DFT results

crystal	functional	remark	free energy of adsorption with harmonic vibrational contributions at 200 °C and 10 Pa [eV]	free energy of adsorption with harmonic vibrational contributions at 300 °C and 10 Pa [eV]	free energy of adsorption with harmonic vibrational contributions at 400 °C and 10 Pa [eV]
adsorbed BH2N(C(CH3)(NCH3))(CH3) on the (0001) surface of ruthenium	optB88-vdW//rev-vdW-DF2	the same calculation in rev-vdW-DF2 missed its lab check on binding energies	-1.69	-1.35	-1.01
AlHCl2/Mo(110) adsorption system	r2SCAN+rVV10//rev-vdW-DF2	the same calculation in rev-vdW-DF2 missed its lab check on binding energies; some starts fell apart, so it may be short-lived	-1.66	-1.41	-1.16